When CIPS (CuInP2S6) (Cc) is calculated with r²SCAN, the crystal density is 3.26 g/cm3, the ΔE vs. competing phases is 0 meV atom⁻¹ and the atomization energy per atom is 3.53 eV/atom.
When Hf2Sb3Te (Cm, No. 8) is calculated with r²SCAN+rVV10, the atomic volume is 24.6 Å^3/atom.
We ran AMSET without the carriers' screening of phonons (r²SCAN's bands fitted to HSE06's, with spin-orbit coupling) on Ag2MgSiTe4 (I-42m, No. 121) and found that its ratio of POP to total scattering rate for electrons in the pristine crystal at T = 600 K is 92 %, its AMSET peak σS² along the most favourable axis divided by σS² along the least favourable axis at equal n-type doping and 600 K is 2.6, its n-type PF_max at 600 K (AMSET, best axis) is 9.2 μW/(cm K²), its AMSET n-type conductivity at 600 K for n = 10¹⁹ cm⁻³ is 136 S/cm and its electron mobility at n = 10¹⁹ cm⁻³ and 600 K (AMSET) is 85 cm²/Vs.
When MgBeSe2 (Pna21, No. 33) is calculated with HSE, the calculated Eg is 4.13 eV.